{"formula": "cubic Zn4As2P", "sg": "Fd-3m", "xc": "r²SCAN", "lightness in the CIE L*a*b* color space": 62, "a* value": -2, "CIELAB b*": -10, "C*ab": 10}
{"formula": "RhPt4In", "sg": "C2/m", "xc": "r²SCAN", "elastic constant C46 [GPa]": -13.2}